First-principles data

- hydroxylated MgO(111), with 13.1 bridging OH per nm², surface O atom (bonded to 3 Mg, and to Mg of the adsorbate; level with the adsorbate-free surface's top heavy atom) beside the adsorbed product of the step O-Mg(C5H5)* + H2O → O-Mg(OH)* + CpH (earlier: MgCp2 binds at O-H and loses Cp as CpH), coverage 1.09 per nm²: r2SCAN+rVV10 (remark: the product may have lower forms) shortest O–Mg bond length 1.99 Å, longest O–Mg bond length 2.00 Å, surface–adsorbate O–Mg bond length 1.88 Å